α-Al2O3 (space group R-3c), Cu_i-La_Al associate by DFT-HSE06 (remark: La_Al–Cu_i(+4) may not be converged; shallow levels aren't counted) => highest stable charge state 4 e